Computed values

NiGeTe [Pca21]
functional: r2SCAN+rVV10
crystallographic density Dx: 7.81 g/cm^3
energy relative to competing phases: 66 meV per atom
crystal binding energy relative to isolated atoms: 3.98 eV/atom
D(EF): 0.17 per eV per atom

lithium vanadium molybdenum oxide LiVMoO6 [Cm]
functional: hybrid DFT (HSE06)
calculated minimum direct band gap: 4.21 eV

Ba3B2N4 [C2/m]
functional: DFT-PBE
net spin moment: 0.00 Bohr magnetons per atom

scandium nickel arsenide ScNiAs [Pnma]
functional: DFT-PBE
average volume per atom: 15.4 Å^3/atom

EuYO4H2 [P2_1/m]
functional: r2SCAN+rVV10
formation energy: -2.69 eV/atom

zirconium beryllium silicide Zr3BeSi3 [Imm2]
functional: DFT (r2SCAN)
average volume per atom: 16.4 Å^3/atom

cesium cobalt oxide Cs2CoO3 [C2]
functional: r2SCAN+U
remark: the magnetic order is undecided
maximum local magnetic moment: 1.98 μB
magnetization: 0.24 T
energy of the lowest non-ferromagnetic order relative to the ferromagnetic state: 0.0 meV per magnetic atom

beryllium titanium oxide Be2Ti2O5 [C2/m]
functional: DFT-PBE
average volume per atom: 9.1 Å^3/atom

LiBF4 [P3_121]
functional: DFT (r2SCAN)
elastic shear modulus: 6.5 GPa
Young's modulus (Y): 16 GPa

GeSeS [Pm], gap: HSE06, wavelength: 589, thickness: 500
functional: r2SCAN+D4 with independent particles and HSE06's gap, where absorption reaches 1 per μm
photon energy at which the absorption coefficient reaches 1 μm⁻¹: 2.04 eV

SnNH [P2_13]
functional: vdW-DF3-opt2
formation energy: -0.09 eV/atom

sodium tin chloride NaSnCl3 [R3m]
functional: DFT (r2SCAN)
net spin moment: 0.00 Bohr magnetons per atom

CsKS [P4/nmm]
functional: HSEsol
net spin moment: 0.00 Bohr magnetons per atom

Cu2Te [Fm-3m]
functional: r2SCAN+rVV10
formation energy: 0.11 eV/atom
experimental value: Cu2Te (phase not stated): formation enthalpy -10 kcal/mol (298 K)

LiPbCu2F7 [Cc]
functional: hybrid DFT (HSE06)
calculated minimum direct band gap: 4.55 eV
crystallographic density Dx: 5.23 g/cm^3

Bi2B4O6Se3 [P-3]
functional: hybrid DFT (HSE06)
calculated minimum direct band gap: 1.54 eV

cesium rubidium potassium phosphide CsRbKP [F-43m]
functional: DFT (r2SCAN)
formation energy: -0.29 eV/atom

MnK4OF4 [R3m]
functional: DFT (r2SCAN)
formation energy: -2.66 eV/atom

barium calcium chloride Ba2CaCl6 [Fm-3m]
functional: DFT-PBE
net spin moment: 0.00 Bohr magnetons per atom

Rb2SiAs2 [Ibam]
functional: hybrid DFT (HSE06)
calculated minimum direct band gap: 2.06 eV

intermetallic K3Au5In [Imma]
functional: DFT-PBE
formation energy: -0.34 eV/atom

HgO [P42/ncm], gap: HSE06, wavelength: 589, thickness: 500
functional: r2SCAN with independent particles and HSE06's gap, where absorption reaches 1 per μm
photon energy at which the absorption coefficient reaches 1 μm⁻¹: 3.48 eV

gadolinium nickel antimonide Gd6NiSb2 [P-62m]
functional: DFT-PBE
maximum local magnetic moment: 7.32 μB
magnetization: 2.17 T
modulus of the electron spin polarization P(EF): 12 %
energy of the lowest non-ferromagnetic order relative to the ferromagnetic state: 25 meV per magnetic atom

nickel selenide Ni2Se [R-3m]
functional: r2SCAN+rVV10
average volume per atom: 15.1 Å^3/atom

intermetallic Cs2AuSn [P-42m]
functional: DFT (r2SCAN)
formation energy: -0.33 eV/atom

potassium tungsten oxide K2WO4 [C2/m]
functional: hybrid DFT (HSE06)
calculated Eg: 6.20 eV

cesium thallium titanium oxide CsTlTiO3 [P4/nmm]
functional: HSEsol
formation energy: -2.20 eV/atom

beryllium palladium sulfide Be2PdS3 [P4_2/mmc], compare: mixture
functional: RPBE
volume V from the Hammer–Hansen–Nørskov functional (RPBE): 16.44 Å^3/atom
formation energy computed using the RPBE functional: -0.754 eV/atom

potassium scandium sulfide KScS2 [R-3m]
functional: hybrid DFT (HSE06)
net spin moment: 0.00 Bohr magnetons per atom

holmium vanadium ruthenium germanide HoVRu5Ge2 [P4/mmm]
functional: DFT-PBE
bulk modulus B0: 183 GPa

MgSO4 [Pc]
functional: DFT-PBE
net spin moment: 0.00 Bohr magnetons per atom

thallium copper oxide TlCuO [I4/mmm]
functional: DFT (r2SCAN)
crystallographic density Dx: 8.35 g/cm^3
energy relative to competing phases: 39 meV per atom
crystal binding energy relative to isolated atoms: 3.50 eV/atom